Computed values

* YGaAl2N4 in P-42m: PBEsol lattice parameter along the a axis 4.601 Å, unit-cell edge length c 4.679 Å, mass density 4.505 g/cm³, mean nearest-neighbour (NN) spacing 1.970 Å, minimum first-shell coordination distance d<sub>min</sub> of Ga 1.999 Å, d<sub>max</sub> from Ga to its first coordination shell 1.999 Å